Calculated properties

According to DFT (r2SCAN), the AlPtCa(010) surface in Pbcm (11.3 Å film) has a mean distance to the nearest neighbour of 2.650 Å, a distance between the film's outermost nuclei of 10.27 Å and a shortest distance between two atoms of 2.434 Å.

According to DFT (r2SCAN), the AgBa2Si(11-20) surface in R3m (6.8 Å film) has a mean distance to the nearest neighbour of 2.915 Å, a distance between the film's outermost nuclei of 4.646 Å and a shortest distance between two atoms of 2.544 Å.

At the DFT (r2SCAN) level, the FeMnGe(010) surface in Pmmn (9.4 Å film) shows a mean distance to the nearest neighbour of 2.480 Å, a distance between the film's outermost nuclei of 8.065 Å and a shortest distance between two atoms of 2.443 Å.

At the hybrid DFT (HSE06) level, the Al4GaAs3Sb2(100) surface in I-4m2 (4.2 Å film) shows a mean distance to the nearest neighbour of 2.449 Å, a distance between the film's outermost nuclei of 3.226 Å and a shortest distance between two atoms of 2.385 Å.

At the DFT-PBEsol level, the Bi2In3Ca(001) surface in C2/c (4.5 Å film) shows a mean distance to the nearest neighbour of 3.068 Å, a distance between the film's outermost nuclei of 3.199 Å and a shortest distance between two atoms of 3.043 Å.

According to DFT (r2SCAN), the Bi2PtSr6(10-10) surface in P-62m (7.6 Å film) has a mean distance to the nearest neighbour of 3.260 Å, a distance between the film's outermost nuclei of 6.678 Å and a shortest distance between two atoms of 3.231 Å.

At the DFT-PBEsol level, the AlMnSi(110) surface in I4mm (10.6 Å film) shows a mean distance to the nearest neighbour of 2.428 Å, a distance between the film's outermost nuclei of 8.624 Å and a shortest distance between two atoms of 2.360 Å.

According to DFT (r2SCAN), the (100) surface of La3Cu2Zn7 in C2/m (4.4 Å film) has a mean distance to the nearest neighbour of 2.638 Å, a distance between the film's outermost nuclei of 3.119 Å and a shortest distance between two atoms of 2.453 Å.

At the DFT (r2SCAN) level, the NiAuSb(110) surface in F-43m (8.5 Å film) shows a mean distance to the nearest neighbour of 2.561 Å, a distance between the film's outermost nuclei of 6.449 Å and a shortest distance between two atoms of 2.547 Å.

According to DFT-PBEsol, the Al4Ag2Ni(100) surface in I4mm (7.1 Å film) has a mean distance to the nearest neighbour of 2.565 Å and a shortest distance between two atoms of 2.331 Å.

According to hybrid DFT (HSE06), the Ga6P2As3Sb(010) surface in Cm (6.0 Å film) has a mean distance to the nearest neighbour of 2.386 Å, a distance between the film's outermost nuclei of 4.528 Å and a shortest distance between two atoms of 2.303 Å.

At the DFT-PBEsol level, the Ni3Pt3Co(010) surface in Imm2 (3.6 Å film) shows a mean distance to the nearest neighbour of 2.424 Å, a distance between the film's outermost nuclei of 2.591 Å and a shortest distance between two atoms of 2.304 Å.

At the DFT (r2SCAN) level, the Ga2Ta4N(010) surface in Pbam (14.7 Å film) shows a mean distance to the nearest neighbour of 2.298 Å, a distance between the film's outermost nuclei of 13.46 Å and a shortest distance between two atoms of 2.094 Å.

According to DFT (r2SCAN), the Zn3Cu2Ta(110) surface in P4/mmm (4.0 Å film) has a mean distance to the nearest neighbour of 2.522 Å, a distance between the film's outermost nuclei of 2.220 Å and a shortest distance between two atoms of 2.468 Å.

According to DFT (r2SCAN), the RhLa2(11-20) surface in R-3m (8.5 Å film) has a mean distance to the nearest neighbour of 2.741 Å, a distance between the film's outermost nuclei of 6.135 Å and a shortest distance between two atoms of 2.718 Å.

According to DFT-PBEsol, the (110) surface of MnPdGa2 in P4/mmm (5.9 Å film) has a mean distance to the nearest neighbour of 2.610 Å, a distance between the film's outermost nuclei of 4.204 Å and a shortest distance between two atoms of 2.592 Å.

At the DFT (r2SCAN) level, the PdLaMg2(001) surface in Cmcm (12.4 Å film) shows a mean distance to the nearest neighbour of 2.818 Å, a distance between the film's outermost nuclei of 11.40 Å and a shortest distance between two atoms of 2.707 Å.

According to DFT (r2SCAN), the (110) surface of Sr4Cu2Al3 in C2/m (15.5 Å film) has a mean distance to the nearest neighbour of 2.774 Å, a distance between the film's outermost nuclei of 14.85 Å and a shortest distance between two atoms of 2.333 Å.

At the DFT-PBEsol level, a (0001) surface slab of Au3Mn (about 9 Å thick, with Pt for the outermost Au) shows a mean distance to the nearest neighbour of 2.722 Å, a height between the outermost atoms of 6.896 Å and a distance from a replaced site to the nearest atom of the rest of the film of 2.643 Å.

At the DFT (r2SCAN) level, the MoTa(110) surface in Pmmm (11.7 Å film) shows a mean distance to the nearest neighbour of 2.662 Å, a distance between the film's outermost nuclei of 10.21 Å and a shortest distance between two atoms of 2.559 Å.

According to hybrid DFT (HSE06), the Zn2CdMgTe4(11-20) surface in P3m1 (4.4 Å film) has a mean distance to the nearest neighbour of 2.644 Å, a distance between the film's outermost nuclei of 2.924 Å and a shortest distance between two atoms of 2.581 Å.

At the DFT-PBEsol level, a (110) surface slab of Ni5V (about 9 Å thick ({311} on the underlying cubic axes), with Co for the outermost Ni) (remark: doubtful) shows a mean distance to the nearest neighbour of 2.398 Å, a height between the outermost atoms of 8.197 Å and a distance from a replaced site to the nearest atom of the rest of the film of 2.367 Å.

At the DFT-PBEsol level, the NiFe5Hf6(001) surface in Immm (6.6 Å film) shows a mean distance to the nearest neighbour of 2.617 Å, a distance between the film's outermost nuclei of 4.471 Å and a shortest distance between two atoms of 2.542 Å.

At the DFT (r2SCAN) level, the PtY2Te(10-10) surface in R-3m (10.6 Å film) shows a mean distance to the nearest neighbour of 2.833 Å, a distance between the film's outermost nuclei of 9.575 Å and a shortest distance between two atoms of 2.653 Å.